Q: What does r²SCAN+SOC give for W substituting for Nb in Ta2NbCN2 (space group P3m1) (1 in 4)?
A: The substitution energy is 0.63 eV.

Task: estimate the r²SCAN+D3(BJ) result for LuSb2O4Cl (space group P4/mmm).
Answer: calculated widest DOS gap near the Fermi level EF 1.286 eV and calculated electronic gap between occupied and empty levels 1.286 eV

Q: What does vdW-DF-cx give for a Ni substitutional on Al (Ni_{Al}) in RuPdGaAl (space group F-43m) (doped with 25% nickel)?
A: The electronic DOS in a window of about ±0.4 eV centered on the Fermi energy is 0.570 states/eV per atom.

Q: What does HSE06 hybrid DFT give for GeAs5 (space group C2/m)?
A: The calculated Eg is 0.00 eV.

Task: estimate the optPBE-vdW result for a H substitutional on O (H_{O}) in reidite (zirconium silicate) (sublattice concentration 1/16) (remark: doubtful: it includes the strain energy of another functional's geometry).
Answer: substitution energy 6.10 eV

Q: What does HSE06 hybrid DFT give for Sr2NiCuP2 (space group P-6m2)?
A: The electronic DOS in a window of about ±0.4 eV centered on the Fermi energy is 0.210 states/eV per atom.

Q: What does r²SCAN+rVV10 give for Zr6CoSi2 (space group P31m)?
A: The electronic DOS in a window of about ±0.4 eV centered on the Fermi energy is 0.987 states/eV per atom.

Q: What does HSE06 hybrid DFT give for a (11-20)-oriented surface of CdS (cadmium sulfide) (space group R3m) (6.2 Å thick film)?
A: The calculated smallest direct gap is 2.881 eV.
Measurements on bulk CdS (P63mc) find a band gap of 2.4 eV (bulk).

Task: estimate the DFT (PBEsol) result for a (100)-oriented surface of SrNiGe3 (space group I4mm) (4.3 Å thick film).
Answer: electronic DOS in a window of about ±0.2 eV centered on the Fermi energy 0.683 states/eV per atom

Task: estimate the PET-OMat-S (machine-learned potential) result for BaSr3Ni2H8 (space group Amm2).
Answer: compression modulus 33 GPa

Task: estimate the DFT (PBEsol) result for Ge substituting for Ga in In2GaP3 (space group Pmn21) (1 in 4) (remark: doubtful).
Answer: substitution energy 1.23 eV

Q: What does DFT-LDA give for a (100)-oriented surface of BaMgAuGa2 (space group Imm2) (8.9 Å thick film)?
A: The electron work function is 3.60 eV.